Computed values

According to PBEsol, Si: silicon with 4 O added and 1 Si removed, structure 5922f3 has an energy difference ΔE with respect to the starting configuration of -0.85 eV.